First-principles data

With r2SCAN+D4, we obtain for the (11-20) 1T-GeTe2 surface a workfunction of 4.87 eV.
With r2SCAN+U, we obtain for rhombohedral Mn2CoNiO6 (space group R3) a bulk elastic modulus of 200 GPa.